Computed values

At the r2SCAN+rVV10 level, a surface Hf atom (bonded to 5 F and O, and to Cl of the adsorbate; 1.8 Å below the adsorbate-free surface's top heavy atom) beside intact adsorbed ZrCl4 on amorphous HfO2 surface at a coverage of 6.7 F atoms per nm² (coverage 0.84 per nm²) (remark: one small patch, and a learned potential made the glass; the surface is metastable, as it has a lower form; a bond of the surface opens) shows a shortest bond length Hf-F of 1.89 Å, a longest bond length Hf-F of 2.17 Å, a bond length Hf-O of 1.97 Å and a bond length Hf-Cl (to the adsorbate) of 3.06 Å.